crystal & symmetry & case & theory & electron work function [eV] \\
\hline
NbCoB$_2$ & Pnma, #62 & (210) face, no spin & PBEsol & 4.78 \\
Ni$_2$N & P4/mmm, #123 & (211) face, no spin & r²SCAN & 5.00 \\
SrGe2 & P-3m1 & (01-11) surface & r²SCAN+rVV10 & 3.76 \\
BaAu$_2$ & P6/mmm, #191 & (11-22) face & r²SCAN & 2.75 \\
Zn$_2$InBi$_5$ & Cm, #8 & (010) face & r²SCAN+rVV10 & 4.23 \\
YCoSi$_2$ & Cmcm, #63 & (111) face, no spin & r²SCAN & 4.24 \\
Na6CuGe2 & R-3m & (10-11) surface & r²SCAN & 2.43 \\
HfAu$_2$Zn & Fm-3m, #225 & (211) face & r²SCAN & 4.26 \\
NbPdSi & Pnma & (112) surface & LDA & 4.93 \\
Nb2Ni7 & C2/m & (13-1) surface, no spin & r²SCAN & 4.41 \\
Ho$_5$Tl$_2$Ga & I4/mcm, #140 & (321) face & r²SCAN & 3.49 \\
Cu$_2$Au & P-3m1, #164 & (01-11) face & r²SCAN & 5.02 \\
SrMg$_4$Ag & Cmcm, #63 & (010) face & r²SCAN & 3.45 \\
Mn$_2$Si & I4/mmm, #139 & (103) face & r²SCAN & 4.70 \\
Zr$_6$PtSn & Pm-3, #200 & (110) face & r²SCAN & 3.24 \\
cubic YSn$_3$ & - & (110) face & r²SCAN & 3.69 \\